r2SCAN meta-GGA gives Ni<sub>6</sub>SiAs (P4/mmm) (in the Ni<sub>6</sub>SiSb lattice) (remark: doubtful: the average over energy may be far from the value at the Fermi level itself, and can even change the other way) a density of states within about 0.2 eV of the Fermi level of 0.681 states/eV per atom.